- reaction Rh(EtCp)(chd)(g) + 69/2 H2O2(g) → Rh(s) + 13 CO2(g) + 43 H2O(g), chd: 1,3-cyclohexadiene: RPBE//rev-vdW-DF2 (remark: this method missed its lab check, putting depositions too far uphill) reaction energy (electronic) -109.67 eV, ΔG at 200 °C with each gas at 1 bar -123.70 eV, ΔG at 300 °C with each gas at 1 bar -126.48 eV, ΔG at 400 °C with each gas at 1 bar -129.17 eV
- reaction 2 RuCl4(g) + 7/3 Si3H8(g) → Ru2Si3(s) + 4 SiCl2(g) + 28/3 H2(g): rev-vdW-DF2 (remark: this method missed its lab check, putting depositions too far uphill) reaction energy (electronic) -8.61 eV, ΔG at 200 °C with each gas at 1 bar -13.83 eV, ΔG at 300 °C with each gas at 1 bar -14.81 eV, ΔG at 400 °C with each gas at 1 bar -15.78 eV
- reaction Ni(iPr-dad)2(g) + SiH3N(CH3)2(g) → NiSi(s) + CH3NCH2(g) + 10/3 CH3CCH(g) + 2 CH3CN(g) + 2 HCN(g) + 22/3 H2(g), iPr-dad: 1,4-diisopropyl-1,4-diazabutadiene: rev-vdW-DF2 (remark: this method missed its lab check, putting depositions too far uphill) reaction energy (electronic) 13.87 eV, ΔG at 200 °C with each gas at 1 bar 1.97 eV, ΔG at 300 °C with each gas at 1 bar -0.09 eV, ΔG at 400 °C with each gas at 1 bar -2.16 eV
- IrF6(g) + 8 Al(CH3)2Cl(g) → IrAl(s) + 4 Al(CH3)Cl2(g) + 3 Al(CH3)F2(g) + 9 CH3(g): rev-vdW-DF2 (remark: this method missed its lab check, putting depositions too far uphill) reaction energy (electronic) 0.84 eV, ΔG at 200 °C with each gas at 1 bar -4.43 eV, ΔG at 300 °C with each gas at 1 bar -5.36 eV, ΔG at 400 °C with each gas at 1 bar -6.29 eV
- reaction WOF4(g) + 5 SiH4(g) → WSi2(s) + 2 SiF2(g) + SiO(g) + 10 H2(g): rev-vdW-DF2 (remark: this method missed its lab check, putting depositions too far uphill) reaction energy (electronic) -0.16 eV, ΔG at 200 °C with each gas at 1 bar -4.53 eV, ΔG at 300 °C with each gas at 1 bar -5.36 eV, ΔG at 400 °C with each gas at 1 bar -6.20 eV
- the reaction 1/2 [RuF5]2(g) + 5/2 HCOOH(g) → Ru(s) + 5/2 CO2(g) + 5 HF(g): optB88-vdW//rev-vdW-DF2 (remark: this method missed its lab check, putting depositions too far uphill) reaction energy (electronic) -3.14 eV, ΔG at 200 °C with each gas at 1 bar -6.15 eV, ΔG at 300 °C with each gas at 1 bar -6.74 eV, ΔG at 400 °C with each gas at 1 bar -7.33 eV
- the reaction Ir(acac)(CO)2(g) + 3/2 O2(g) → Ir(s) + 7 CO(g) + 7/2 H2(g), acac: acetylacetonate: RPBE//rev-vdW-DF2 (remark: this method missed its lab check, putting depositions too far uphill) reaction energy (electronic) 1.57 eV, ΔG at 200 °C with each gas at 1 bar -4.95 eV, ΔG at 300 °C with each gas at 1 bar -6.09 eV, ΔG at 400 °C with each gas at 1 bar -7.22 eV
- MoSi2(s) formation via MoF5(g) + 13/4 SiH4(g) → MoSi2(s) + 5/4 SiF4(g) + 13/2 H2(g): rev-vdW-DF2 (remark: this method missed its lab check, putting depositions too far uphill) reaction energy (electronic) -7.63 eV, ΔG at 200 °C with each gas at 1 bar -9.14 eV, ΔG at 300 °C with each gas at 1 bar -9.42 eV, ΔG at 400 °C with each gas at 1 bar -9.72 eV
- reaction MoCl5(g) + 5 Zn(C2H5)2(g) → Mo(s) + 5 Zn(C2H5)Cl(g) + 5 C2H4(g) + 5/2 H2(g): rev-vdW-DF2 (remark: this method missed its lab check, putting depositions too far uphill) reaction energy (electronic) -0.01 eV, ΔG at 200 °C with each gas at 1 bar -4.91 eV, ΔG at 300 °C with each gas at 1 bar -5.78 eV, ΔG at 400 °C with each gas at 1 bar -6.65 eV
- reaction Ti(N(CH3)2)3Cp(g) + 2 Al(CH3)2Cl(g) + 15/2 H2(g) → TiAl(s) + Al(CH3)Cl2(g) + 3 HCN(g) + 11 CH4(g): optB88-vdW//rev-vdW-DF2 (remark: this method missed its lab check, putting depositions too far uphill) reaction energy (electronic) -2.23 eV, ΔG at 200 °C with each gas at 1 bar -4.92 eV, ΔG at 300 °C with each gas at 1 bar -5.60 eV, ΔG at 400 °C with each gas at 1 bar -6.25 eV
- the reaction 1/2 [Cu(iPr-amd)]2(g) + 3/2 [AlCl3]2(g) + 11/2 H2(g) → CuAl2(s) + AlH2(iPr-amd)(g) + 9 HCl(g), iPr-amd: N,N'-diisopropylacetamidinate: rev-vdW-DF2 (remark: this method missed its lab check, putting depositions too far uphill) reaction energy (electronic) 9.24 eV, ΔG at 200 °C with each gas at 1 bar 7.08 eV, ΔG at 300 °C with each gas at 1 bar 6.64 eV, ΔG at 400 °C with each gas at 1 bar 6.21 eV
- reaction 2 Mo(s) + B2H6(g) → 2 MoB(s) + 3 H2(g): RPBE//rev-vdW-DF2 (remark: not checked against measurements) reaction energy (electronic) -1.76 eV, ΔG at 200 °C with each gas at 1 bar -3.09 eV, ΔG at 300 °C with each gas at 1 bar -3.29 eV, ΔG at 400 °C with each gas at 1 bar -3.50 eV